First-principles data

| formula | case | functional | remark | result |
|---|---|---|---|---|
| thermal ALD of WSi2 on Si-terminated tetragonal WSi2(112) from WBr5, then SiH4 | doses: 10 Pa for 2 s then 100 Pa for 10 s, with 5 s purges | a mean-field microkinetic model on optB88-vdW//rev-vdW-DF2 (worse than guessing on published processes) | this model missed its lab check; growth from the precursor alone may be false; some by-products' volatility is assumed; saturation is unsure, as dense layers rebuild the surface; no growth of WSi2; that may be false, as this functional puts deposition too far uphill; the outcome rests on a by-product's vapour pressure, which is very unsure | net Si growth per cycle (200 °C) 0.00 atoms/nm²; net W growth per cycle (200 °C) 0.00 atoms/nm² |
| thermal ALD of TiSi2 on Si-terminated C49-TiSi2(021) (axes a < c < b) from Ti(N(CH3)2)4, then SiH4 | doses: 10 Pa for 2 s then 100 Pa for 10 s, with 5 s purges | a mean-field microkinetic model on rev-vdW-DF2 (worse than guessing on published processes) | this model missed its lab check; the model has no sink for the precursor's carbon, so any that stays limits growth; no growth of TiSi2, with solid Si3N4 favoured; that may be false, as this functional puts deposition too far uphill | net Si growth per cycle (200 °C) 0.00 atoms/nm²; net Ti growth per cycle (200 °C) 0.00 atoms/nm² |